DFT results

At the HSE06 (partly with r²SCAN force constants) + T-matrix and Boltzmann transport level, C substituting for Al (CAl) in AlAs (aluminum arsenide) (1E20 defects/cc, defect charge +1, free-carrier scattering off) (remark: the same calculation in r2SCAN missed its lab check on dopants that give free carriers; the defect's scattering is probably a little low) shows a phonon thermal conductivity at 300 K with defect-induced force-constant changes but no mass difference of 49.2 W/m-K. At the PBEsol (partly with r²SCAN force constants) + T-matrix and Boltzmann transport level, Zn on Al's site in alpha-Al2O3 in R-3c (charge -1, no free-carrier scattering, 1e20 defects/cm³, averaged over directions) (remark: the same calculation in r2SCAN missed its lab check on dopants that give free carriers; the defect's scattering is probably a little low) shows a phonon thermal conductivity kph at 300 K for a Casimir length of 20 nm of 11.0 W/m-K, a phonon thermal conductivity kph at 300 K for a Casimir length of 100 nm of 17.1 W/m-K and a phonon thermal conductivity kph at 300 K for a Casimir length of 1000 nm of 24.6 W/m-K. At the r²SCAN + T-matrix and Boltzmann transport level, H substituting for N (HN) in cubic boron nitride (1E20 defects/cc, defect charge +2, free-carrier scattering off) (remark: this method missed its lab check on dopants that give free carriers; the defect's scattering is probably a little low) shows a phonon thermal conductivity at 300 K with defect-induced force-constant changes but no mass difference of 377 W/m-K. At the HSE06 (partly with r²SCAN force constants) + T-matrix and Boltzmann transport level, Mg substituting for B (MgB) in cubic boron arsenide (1E20 defects/cc, defect charge -1, free-carrier scattering off) (remark: the same calculation in r2SCAN missed its lab check on dopants that give free carriers) shows a lattice thermal conductivity at 300 K with defect scattering from the mass difference only of 1100 W/m-K and a phonon thermal conductivity at 300 K with defect-induced force-constant changes but no mass difference of 137 W/m-K.